formula; space group; system; functional; nearest-neighbor distance of H at the dislocation core [Å]; Löwdin charge on H at the dislocation core [e]; core-centre distance of the minimum-energy site [Å]; ΔV/V (Voronoi) of its most favorable site in the clean core [%]
W; Im-3m, cubic; H_i at the pure edge dislocation, b = (1/2)⟨111⟩,, b = 1/2⟨111⟩, ξ ∥ ⟨112⟩, (110) glide plane, defect repeated periodically every 7.7 Å along the line; PBEsol; 1.92; -0.14; 2.1; 9.6
Cu; Fm-3m, cubic; H interstitial at the (1/2)⟨110⟩ dislocation of 60° character, b = 1/2⟨110⟩, ξ ∥ ⟨110⟩, (111) glide plane, defect repeated periodically every 7.6 Å along the line; PBEsol; 1.79; -0.35; 3.4; 4.4